Calculated properties

| crystal | space group | case | theory | remark | formation enthalpy [eV atom⁻¹] |
|---|---|---|---|---|---|
| ZnCd$_{3}$STe$_{3}$ | P3m1 | - | PET-OMat-S (machine-learned potential) | - | -0.43 |
| W$_{3}$In intermetallic | P4/mmm | - | PBEsol | - | 0.45 |
| PtIr3Al4 | Im-3m | - | LAK | doubtful: it includes the strain energy of another functional's geometry | -1.00 |
| Mn$_{6}$PtAl intermetallic | Pm-3 | - | BLYP | doubtful: it includes the strain energy of another functional's geometry | 0.05 |
| PbCdSn2S4 | Imma | - | PBEsol | - | -0.48 |
| Tl3SbBr6 | Fm-3m | - | revTPSS | - | -0.73 |
| Li5HF4 | R-3m | - | r2SCAN | - | -2.67 |
| La$_{2}$Ni$_{4}$ZnGa$_{3}$ intermetallic | P-4m2 | - | MACE-MPA-0 (machine-learned potential) | - | -0.52 |
| BiAsTe | Pnma | - | vdW-DF2 | - | -0.03 |
| HfS$_{2}$I$_{2}$ | P-1 | - | rev-vdW-DF2 | - | -1.18 |
| Mn$_{2}$Ni$_{2}$PdCu intermetallic | I4/mmm | I4/mmm order with 67% unlike pairs | r2SCAN | - | -0.23 |
| C$_{18}$H$_{12}$CuS$_{12}$ | P-1 | - | HSE06+D3(BJ) | - | 0.06 |